Computed values

Compound & Space group & Theory & E_inv (r2SCAN, negative for inverted bands) [eV] \\
\hline
AgCuZnSiTe4 & I-4 & r2SCAN with spin-orbit coupling & 0.43 \\
HgCdSe2 & P-4m2 & r2SCAN with spin-orbit coupling & 0.09 \\